Simulation summary

LDA gives a (100) surface slab of CuZn$_2$Al (about 9 Å thick (on the ordered crystal's own axes), with Au for the outermost Al) a work function of 5.03 eV. HSE06 predicts that Pt$_5$Zn(101) surface (P4/mmm) (10.7 Å film) (remark: doubtful) has a density of states within about 0.2 eV of the Fermi level of 0.688 states/eV per atom. PET-OMAD-S (machine-learned potential) predicts that a Se substitutional on Te (Se$_\text{Te}$) (3-fold site) in Sb$_4$Te$_3$ (R$\bar{3}$m) (1 in 12) has a substitution energy of -0.12 eV. HSE06 gives a neutral vacant Se site (Va$_\text{Se}$) (site 5 of 7) in Cd$_4$Zn$_4$Se$_7$Te (Pm) (32-atom cell) a mean outward shift of the defect site's first shell of neighbours of -0.244 Å and a largest shift of a host atom of 0.571 Å. r2SCAN predicts that LaNi$_2$In (R$\bar{3}$m) has a formation energy of -0.39 eV per atom. r2SCAN predicts that a neutral As vacancy (site 2 of 8) in In3AlAs4 (Pm) (32-atom cell, from the pure elements) (remark: doubtful: it includes the strain energy of another functional's geometry) has a formation energy of 2.36 eV. r2SCAN predicts that a Sb substitutional on Al (Sb$_\text{Al}$) in Mn$_2$CoAl (F$\bar{4}$3m) (1 in 8) has a calculated gap between filled and empty levels of 0.000 eV. r2SCAN gives the (100) surface of In3Ga2P5 (C2) (18.0 Å film) a mean distance to the nearest neighbour of 2.422 Å, a distance between the film's outermost nuclei of 18.24 Å and a shortest distance between two atoms of 2.237 Å. r2SCAN gives a neutral vacant Zn site (Va$_\text{Zn}$) (next to 3 S and 1 Se) in Mg$_2$Zn$_3$S$_4$Se (Cm) (30-atom cell) a mean outward shift of the defect site's first shell of neighbours of -0.071 Å and a largest shift of a host atom of 0.243 Å. PBEsol+D3 gives Ca$_2$SnSe$_4$(010) surface (Pbam) (11.7 Å film) (remark: doubtful: it includes the strain energy of another functional's geometry) a surface energy of 0.84 J/m². HSE06 predicts that SrCu2O3 (Pmmn) (remark: doubtful: it includes the strain energy of another functional's geometry) has a formation energy of -1.29 eV per atom. PET-OMat-S+D3(BJ) (machine-learned potential) gives Mg$_2$MnSe$_3$(100) surface (Imm2) (4.2 Å film) (remark: not the ground state) a surface energy of 0.57 J/m².